Calculations on Hf2ZrTi5N8 in #160 with HSE yield a density of states within about 0.4 eV of the Fermi level of 0.313 states/eV per atom.
Calculations on In replacing Si (In_Si) in CrB-type yttrium monosilicide (1 in 16) with HSE yield a density of states within about 0.4 eV of the Fermi level of 0.433 states/eV per atom.
With GGA-PBEsol, we obtain for W3FeB3 in Cmcm a density of states within about 0.4 eV of the Fermi level of 0.516 states/eV per atom.
Calculations on Pd8Au3 in #12 with HSE (remark: doubtful: the cells may differ in a second way, such as a distortion that only some of them made, so their differences needn't come from the stated change) yield a density of states within about 0.4 eV of the Fermi level of 0.945 states/eV per atom.
Calculations on YCu2Si2 in #69 with GGA-PBEsol yield a density of states within about 0.4 eV of the Fermi level of 0.226 states/eV per atom, a shear modulus (Hill average) of 79.57 GPa, a Young's modulus (Hill average) of 198.1 GPa, a Poisson's ratio (Hill average) of 0.245, a longitudinal speed of sound in a polycrystal of 6.304 km/s and a transverse speed of sound in a polycrystal of 3.664 km/s.
Calculations on N replacing O (N_O) in K2NbRuO6 in #225 (1 in 24) with r²SCAN yield a density of states within about 0.4 eV of the Fermi level of 0.429 states/eV per atom.
Calculations on Ti3AlO in #63 with GGA-PBEsol yield a density of states within about 0.4 eV of the Fermi level of 0.626 states/eV per atom.
Calculations on Sn replacing Hf (Sn_Hf) in ordered Hf0.5Zr1.5N in #65 (1 in 4) with optB88-vdW yield a density of states within about 0.4 eV of the Fermi level of 0.510 states/eV per atom.
With AM05, we obtain for a neutral vacant Ru site (Va_Ru) (4-fold site) in ScRu6P4 in #187 (33-atom cell) a density of states within about 0.4 eV of the Fermi level of 0.527 states/eV per atom.
Calculations on Ru replacing Co (Ru_Co) in Ir3Co in #47 (25% Ru) with r²SCAN yield a density of states within about 0.4 eV of the Fermi level of 0.939 states/eV per atom, a spin polarisation near the Fermi level of -6.17 %, a net spin moment of the cell of 6.273 μB and a largest spin moment on one atom of 1.912 μB.
Calculations on Sn4As3Se in #65 with optPBE-vdW yield a density of states within about 0.4 eV of the Fermi level of 0.451 states/eV per atom.
Calculations on a neutral vacant C site (Va_C) in Ca2IrAgC in #123 (30-atom cell) with HSEsol yield a density of states within about 0.4 eV of the Fermi level of 0.314 states/eV per atom.